Simulation summary

## Pd₅MnSi [P4/mmm], (001)-plane biaxial strain: +3.6%
MACE-MPA-0 (machine-learned potential) results
average volume per atom: 15.9 Å³/atom

## Fe₆SiC₂F₆ [P3̄1m]
rev-vdW-DF2 results
remark: doubtful
average volume per atom: 11.0 Å³/atom

## AlIn₄P₄As [R3m], (112̄0)-plane biaxial strain: +1%
r2SCAN results
average volume per atom: 25.5 Å³/atom

## WAs2 [C2/m], +0.8% biaxial strain in the (001) plane
PBEsol results
average volume per atom: 16.9 Å³/atom

## Ag₂BeGeSe₄ [C2]
MACE-MPA-0 (machine-learned potential) results
average volume per atom: 23.6 Å³/atom

## Pd₃P₂O₈ [P1̄]
MACE-MPA-0 (machine-learned potential) results
average volume per atom: 14.7 Å³/atom

## Ti3AuIn2 [P4/mmm]
PET-OMat-S (machine-learned potential) results
average volume per atom: 18.5 Å³/atom

## Fe4Pt4Ni [I4/mmm]
PBEsol results
average volume per atom: 13.1 Å³/atom

## ZrSi₃CGe₃ [P3m1]
PET-OMAD-S (machine-learned potential) results
average volume per atom: 19.6 Å³/atom

## Bi₃In₃Pd [I4mm]
HSE06 results
average volume per atom: 26.5 Å³/atom

## K₂Ba₂SbBi [P4mm]
CAM-B3LYP results
average volume per atom: 51.5 Å³/atom

## BaLaNO [Pca21]
MACE-MPA-0 (machine-learned potential) results
remark: doubtful: it relaxed to a cell whose proportions differ from the given one's by over 8%
average volume per atom: 23.4 Å³/atom